Simulation summary

* ruthenium thermal ALD on the Ru(0001) surface by alternating RuOF4 and N2H4 pulses, doses: 10 Pa for 2 s then 100 Pa for 10 s, with 5 s purges: a mean-field microkinetic model on optB88-vdW//rev-vdW-DF2 (worse than guessing on published processes) (remark: this model missed its lab check; no growth of Ru; that may be false, as this functional puts deposition too far uphill) net Ru growth per cycle (300 °C) 0.057 atoms/nm²
* thermal ALD of RuSi on Ru/Si-terminated CsCl-type RuSi(110) from Ru(tmm)(CO)3, then SiH3Cl, doses: 10 Pa for 2 s then 100 Pa for 10 s, with 5 s purges, tmm: trimethylenemethane: a mean-field microkinetic model on rev-vdW-DF2 (worse than guessing on published processes) (remark: this model missed its lab check; the model has no sink for the precursor's carbon, so any that stays limits growth; saturation is unsure, as dense layers rebuild the surface; no growth of RuSi; that may be false, as this functional puts deposition too far uphill) net Ru growth per cycle (100 °C) 0.00 atoms/nm², net Si growth per cycle (100 °C) 0.00 atoms/nm², net Ru growth per cycle (200 °C) 0.00 atoms/nm², net Si growth per cycle (200 °C) 0.00 atoms/nm²